Calculated properties

crystal, case, theory, remark, result
surface reaction Ru(CO)5_ads → Ru(CO)4_ads + CO_ads on Ru(0001) with a H precoverage of 7.5 × 10¹⁴ atoms/cm², 1.59 nm² cell, harmonic transition-state theory on RPBE//rev-vdW-DF2, "a ligand is bound by another atom than usual; it may split as it lands; may be too fast, as any rise to the separated fragments isn't counted", decadic logarithm of the forward rate coefficient in s⁻¹ at 200 °C 11.6; decadic logarithm of the forward rate coefficient in s⁻¹ at 300 °C 11.8; decadic logarithm of the forward rate coefficient in s⁻¹ at 400 °C 11.9
splitting of chemisorbed Ir(CH2CHCH) into a iridium adatom and adsorbed CH2CHCH on Ir(100), -, harmonic transition-state theory on rev-vdW-DF2, this method missed its lab check on barriers, "decadic logarithm of the forward rate coefficient in s⁻¹ at 200 °C 7.3; decadic logarithm of the forward rate coefficient in s⁻¹ at 300 °C 8.3; decadic logarithm of the forward rate coefficient in s⁻¹ at 400 °C 9.0; log10 of the reverse rate constant in s⁻¹ at 300 °C, per site at unit coverages 7.1"
surface reaction Mo(PF3)6_ads → Mo(PF3)5_ads + PF3_ads on Mo(110) with a N precoverage of 4.6 × 10¹⁴ atoms/cm², 1.75 nm² cell, harmonic transition-state theory on r2SCAN+rVV10//rev-vdW-DF2, "the same calculation in rev-vdW-DF2 missed its lab check on clean surfaces' barriers; the layer rearranges into a higher form than its reference, and a lower one may exist; the search may have missed a lower arrangement of the layer; only an estimate, as no saddle converged", "decadic logarithm of the forward rate coefficient in s⁻¹ at 200 °C -8.3; decadic logarithm of the forward rate coefficient in s⁻¹ at 300 °C -4.6; decadic logarithm of the forward rate coefficient in s⁻¹ at 400 °C -2.0; log10 of the reactive sticking coefficient at 300 °C, neglecting site blocking by the layer -15.9"
H transfer to the surface (SiH3CH3* → SiH2CH3* + H*) on the Si-terminated TaSi2(10-12) slab with a preadsorbed Ta layer of 17.7 atoms nm⁻², 1.53 nm² cell, harmonic transition-state theory on optB88-vdW//rev-vdW-DF2, the same calculation in rev-vdW-DF2 missed its lab check on clean surfaces' barriers; it may split as it lands; the layer has a lower arrangement that the search missed; further bonds break past the saddle, decadic logarithm of the forward rate coefficient in s⁻¹ at 200 °C 9.5; decadic logarithm of the forward rate coefficient in s⁻¹ at 300 °C 10.1; decadic logarithm of the forward rate coefficient in s⁻¹ at 400 °C 10.5
surface reaction Rh(hfac)(CO)2* -> Rh(hfac)(CO)* + CO* over the (211) facet of Rh precovered with 4.5 Si per nm², "1.78 nm² cell, hfac: hexafluoroacetylacetonate", harmonic transition-state theory on RPBE//rev-vdW-DF2, "DFT didn't follow the whole path; may be too fast, as any rise to the separated fragments isn't counted", decadic logarithm of the forward rate coefficient in s⁻¹ at 200 °C 11.5; decadic logarithm of the forward rate coefficient in s⁻¹ at 300 °C 11.8; decadic logarithm of the forward rate coefficient in s⁻¹ at 400 °C 12.1; log10 of the probability of reaction per surface impingement from the gas at 300 °C -4.2
the reaction CH3CCHCCH2* → CH3CCHCCH* + H* on Sc/Si-terminated ScSi(010) (axes c < a < b), -, harmonic transition-state theory on RPBE//rev-vdW-DF2, -, "decadic logarithm of the forward rate coefficient in s⁻¹ at 200 °C 6.3; decadic logarithm of the forward rate coefficient in s⁻¹ at 300 °C 7.6; decadic logarithm of the forward rate coefficient in s⁻¹ at 400 °C 8.5; log10 of the reverse rate constant in s⁻¹ at 300 °C, per site at unit coverages 5.9"
reaction SiH3CH3* → CH3* + SiH3* on Si-terminated IrSi(011) (axes b < a < c) precovered with 7.6 Si per nm², 1.57 nm² cell, harmonic transition-state theory on rev-vdW-DF2, this method missed its lab check on clean surfaces' barriers; the surface itself rearranges, "decadic logarithm of the forward rate coefficient in s⁻¹ at 200 °C -5.1; decadic logarithm of the forward rate coefficient in s⁻¹ at 300 °C -2.3; decadic logarithm of the forward rate coefficient in s⁻¹ at 400 °C -0.4; log10 of the reverse rate constant in s⁻¹ at 300 °C, per site at unit coverages -8.6; log10 of the probability of reaction per surface impingement from the gas at 300 °C -14.0"
surface decomposition of AlHI2* to AlI2* + H* on the Al termination of NiAl(100), -, harmonic transition-state theory on RPBE//rev-vdW-DF2, -, decadic logarithm of the forward rate coefficient in s⁻¹ at 200 °C 11.1; decadic logarithm of the forward rate coefficient in s⁻¹ at 300 °C 11.4; decadic logarithm of the forward rate coefficient in s⁻¹ at 400 °C 11.6; log10 of the probability of reaction per surface impingement from the gas at 300 °C 0.0